Br4 Cu1 Li2 (space group C2/m, monoclinic) by r2SCAN+U → Cu NQCC (absolute value) 64.6 MHz, highest Cu NQR frequency 32.3 MHz
C1 Nb1 Sn1 Ti1 (space group P-3m1, trigonal) by r2SCAN meta-GGA → Nb NQCC (absolute value) 17.5 MHz, highest Nb NQR frequency 2.92 MHz, electric field gradient (EFG) V_zz at tin nuclei -27.7 ×10²¹ V/m², Sn quadrupolar asymmetry parameter η_Q 0.00
Ca5As2OS (space group Cmc21) by r2SCAN meta-GGA → S NQCC (absolute value) 2.10 MHz, highest S NQR frequency 1.19 MHz
Al2 La1 Pd4 Zr1 (space group P-6m2, hexagonal) by r2SCAN meta-GGA → Zr NQCC (absolute value) 25.9 MHz, highest Zr NQR frequency 7.76 MHz, electric field gradient (EFG) V_zz at aluminum nuclei 3.54 ×10²¹ V/m², Al quadrupolar asymmetry parameter η_Q 0.00, Al NQCC (absolute value) 12.5 MHz, highest Al NQR frequency 3.76 MHz
B2 Ge1 Ni1 O6 (space group R-3, rhombohedral) by r2SCAN+U → Ge NQCC (absolute value) 2.82 MHz, highest Ge NQR frequency 0.470 MHz, electric field gradient (EFG) V_zz at boron nuclei 2.84 ×10²¹ V/m², B quadrupolar asymmetry parameter η_Q 0.00, B NQCC (absolute value) 2.79 MHz, highest B NQR frequency 1.39 MHz
LiLaOTe (space group P4/nmm) by r2SCAN meta-GGA → La NQCC (absolute value) 61.0 MHz, highest La NQR frequency 13.1 MHz, electric field gradient (EFG) V_zz at oxygen nuclei 0.092 ×10²¹ V/m², O quadrupolar asymmetry parameter η_Q 0.00, O NQCC (absolute value) 0.057 MHz, highest O NQR frequency 0.017 MHz
Al6 Hf1 Sc1 (space group P4/mmm, tetragonal) by r2SCAN meta-GGA → Hf NQCC (absolute value) 310 MHz, highest Hf NQR frequency 66.5 MHz
Ba1 Cu2 N4 Sr4 (space group P4/ncc, tetragonal) by r2SCAN meta-GGA → Sr NQCC (absolute value) 72.1 MHz, highest Sr NQR frequency 11.8 MHz, electric field gradient (EFG) V_zz at copper nuclei -13.0 ×10²¹ V/m², Cu quadrupolar asymmetry parameter η_Q 0.10, Cu NQCC (absolute value) 69.1 MHz, highest Cu NQR frequency 34.6 MHz
Cu1 Li1 S2 Se1 Zr1 (space group Cmcm, orthorhombic) by r2SCAN meta-GGA → Cu NQCC (absolute value) 5.65 MHz, highest Cu NQR frequency 2.92 MHz, electric field gradient (EFG) V_zz at zirconium nuclei 5.97 ×10²¹ V/m², Zr quadrupolar asymmetry parameter η_Q 0.08, Zr NQCC (absolute value) 25.4 MHz, highest Zr NQR frequency 7.61 MHz
C1 Cs1 N2 Rb1 (space group Cm, monoclinic) by r2SCAN meta-GGA → Rb NQCC (absolute value) 6.19 MHz, highest Rb NQR frequency 3.27 MHz, electric field gradient (EFG) V_zz at carbon nuclei -3.83 ×10²¹ V/m², C quadrupolar asymmetry parameter η_Q 0.02
C8H8Br2N4O2Re (space group C2/c) by r2SCAN+rVV10 → O NQCC (absolute value) 0.320 MHz, highest O NQR frequency 0.086 MHz, electric field gradient (EFG) V_zz at bromine nuclei 30.5 ×10²¹ V/m², Br quadrupolar asymmetry parameter η_Q 0.70, Br NQCC (absolute value) 228 MHz, highest Br NQR frequency 123 MHz
Ca2 La2 Pd3 (space group R-3m, rhombohedral) by r2SCAN meta-GGA → La NQCC (absolute value) 38.5 MHz, highest La NQR frequency 8.25 MHz
Cs1 Ge1 Rb1 Se3 (space group C2/m, monoclinic) by r2SCAN+rVV10 → Rb NQCC (absolute value) 8.70 MHz, highest Rb NQR frequency 4.46 MHz, electric field gradient (EFG) V_zz at germanium nuclei -8.22 ×10²¹ V/m², Ge quadrupolar asymmetry parameter η_Q 0.76, Ge NQCC (absolute value) 39.0 MHz, highest Ge NQR frequency 6.18 MHz
wurtzite gallium arsenide by r2SCAN meta-GGA → As NQCC (absolute value) 7.66 MHz, highest As NQR frequency 3.83 MHz
corundum-type indium oxide (space group R-3c, rhombohedral) by r2SCAN meta-GGA → O NQCC (absolute value) 2.66 MHz, highest O NQR frequency 0.758 MHz
Ga1 Pt1 Sc1 Zr1 (space group Amm2, orthorhombic) by r2SCAN meta-GGA → Zr NQCC (absolute value) 18.6 MHz, highest Zr NQR frequency 5.58 MHz, electric field gradient (EFG) V_zz at gallium nuclei 4.69 ×10²¹ V/m², Ga quadrupolar asymmetry parameter η_Q 0.13, Ga NQCC (absolute value) 19.4 MHz, highest Ga NQR frequency 9.72 MHz